{"compound": "Sc3RhNi2", "space_group": "P4/mmm", "method": "HSE12s", "lowest optical phonon frequency at Γ (imaginary shown as negative) [cm^-1]": 91.65}
{"compound": "Mg2Hg4Se5S", "space_group": "Cm", "system": "-0.75% biaxial strain in the (100) plane", "method": "DFT-r2SCAN", "lowest optical phonon frequency at Γ (imaginary shown as negative) [cm^-1]": 21.34}
{"compound": "Ge₂TaTi₂Zr", "space_group": "No. 99", "method": "DFT-r2SCAN", "lowest optical phonon frequency at Γ (imaginary shown as negative) [cm^-1]": 103.3}
{"compound": "Al₉Nb₂Ti", "space_group": "No. 69", "system": "at 5 GPa", "method": "DFT-r2SCAN", "lowest optical phonon frequency at Γ (imaginary shown as negative) [cm^-1]": 136.4}
{"compound": "CTa₂Zr", "space_group": "No. 194", "method": "PET-OMat-S (machine-learned potential)", "lowest optical phonon frequency at Γ (imaginary shown as negative) [cm^-1]": 20.40}
{"compound": "Rb4KH5", "space_group": "R-3m", "system": "-2% biaxial strain in the (0001) plane", "method": "DFT-PBEsol", "lowest optical phonon frequency at Γ (imaginary shown as negative) [cm^-1]": 34.34, "average electronic part of the relative permittivity": 2.973, "static refractive index n(0) averaged over directions": 1.724, "signed birefringence (nε − nω)": 0.004}
{"compound": "AuSbSn₂", "space_group": "No. 166", "system": "(0001)-plane biaxial strain: +3%", "method": "DFT-r2SCAN", "lowest optical phonon frequency at Γ (imaginary shown as negative) [cm^-1]": 56.85}
{"compound": "Ti5Ir", "space_group": "Cmmm", "method": "DFT-r2SCAN", "lowest optical phonon frequency at Γ (imaginary shown as negative) [cm^-1]": 98.31}
{"compound": "Ge₉Pb₇", "space_group": "No. 156", "method": "PET-OMAD-S (machine-learned potential)", "lowest optical phonon frequency at Γ (imaginary shown as negative) [cm^-1]": 12.05}
{"compound": "AgTeTl", "space_group": "No. 187", "method": "DFT-PBEsol", "lowest optical phonon frequency at Γ (imaginary shown as negative) [cm^-1]": 14.79}
{"compound": "OsSi₂", "space_group": "No. 225", "method": "DFT-PBEsol", "lowest optical phonon frequency at Γ (imaginary shown as negative) [cm^-1]": 247.2}
{"compound": "F₆NaRu", "space_group": "No. 148", "method": "DFT-PBEsol", "remark": "doubtful: it relaxed to a cell whose proportions differ from the given one's by over 8%", "lowest optical phonon frequency at Γ (imaginary shown as negative) [cm^-1]": 41.64}
{"compound": "SiTe₂", "space_group": "No. 122", "system": "under uniaxial strain of +0.8% in the [001] direction", "method": "DFT-PBEsol", "lowest optical phonon frequency at Γ (imaginary shown as negative) [cm^-1]": 40.43, "orientation-averaged phonon thermal conductivity at 300 K [W/m-K]": 1.524, "κph(300 K) perpendicular to the c axis [W/m-K]": 1.324, "κph ∥ c at 300 K [W/m-K]": 1.922, "isotropic average of the lattice thermal conductivity tensor at 300 K in the absence of isotopic disorder [W/m-K]": 1.558}
{"compound": "ordered Cd₀.₅Hg₀.₂₅Zn₀.₂₅S", "space_group": "No. 115", "method": "DFT-r2SCAN", "lowest optical phonon frequency at Γ (imaginary shown as negative) [cm^-1]": 23.32, "orientation-averaged phonon thermal conductivity at 300 K [W/m-K]": 1.834, "κph(300 K) perpendicular to the c axis [W/m-K]": 2.220, "κph ∥ c at 300 K [W/m-K]": 1.062, "isotropic average of the lattice thermal conductivity tensor at 300 K in the absence of isotopic disorder [W/m-K]": 1.871}
{"compound": "Cu₃In", "space_group": "No. 139", "method": "DFT-PBEsol", "lowest optical phonon frequency at Γ (imaginary shown as negative) [cm^-1]": 107.1, "phonon resistivity ρph perpendicular to c at T = 300 K [uOhm cm]": 4.090, "phonon contribution to the c-axis resistivity at 300 K [uOhm cm]": 4.657, "λe-ph": 0.292, "electron MFP at 300 K [nm]": 18.42}
{"compound": "S₂Se₃Sn₃Ti", "space_group": "No. 156", "method": "r2SCAN+rVV10", "lowest optical phonon frequency at Γ (imaginary shown as negative) [cm^-1]": 19.33}
{"compound": "Al3B3As4Sb2", "space_group": "P3m1", "system": "-0.75% biaxial strain in the (0001) plane", "method": "SG4", "lowest optical phonon frequency at Γ (imaginary shown as negative) [cm^-1]": 33.63}
{"compound": "AlBrS", "space_group": "No. 31", "method": "BEEF-vdW", "lowest optical phonon frequency at Γ (imaginary shown as negative) [cm^-1]": 44.54}
{"compound": "Al₂GaGeLa₂", "space_group": "No. 187", "method": "SevenNet-0 (machine-learned potential)", "lowest optical phonon frequency at Γ (imaginary shown as negative) [cm^-1]": 54.24}
{"compound": "L12 TiAl3", "space_group": "Pm-3m", "system": "+3% shear strain between [110] and [001]", "method": "DFT-HSE06", "lowest optical phonon frequency at Γ (imaginary shown as negative) [cm^-1]": 263.6}
{"compound": "GePd₅", "space_group": "No. 155", "method": "DFT-PBEsol", "lowest optical phonon frequency at Γ (imaginary shown as negative) [cm^-1]": 38.20}
{"compound": "N₆Nb₃Ta₂V", "space_group": "No. 187", "method": "DFT-PBEsol", "lowest optical phonon frequency at Γ (imaginary shown as negative) [cm^-1]": 68.13, "phonon resistivity ρph perpendicular to c at T = 300 K [uOhm cm]": 24.06, "phonon contribution to the c-axis resistivity at 300 K [uOhm cm]": 23.88, "λe-ph": 0.227, "electron MFP at 300 K [nm]": 9.613}
{"compound": "antifluorite K₂O", "space_group": "No. 225", "method": "DFT-r2SCAN", "lowest optical phonon frequency at Γ (imaginary shown as negative) [cm^-1]": 156.1, "orientation-averaged phonon thermal conductivity at 300 K [W/m-K]": 3.920, "isotropic average of the lattice thermal conductivity tensor at 300 K in the absence of isotopic disorder [W/m-K]": 3.935}
{"compound": "Ir₄NiSi₂", "space_group": "No. 166", "method": "DFT-r2SCAN", "lowest optical phonon frequency at Γ (imaginary shown as negative) [cm^-1]": 117.7}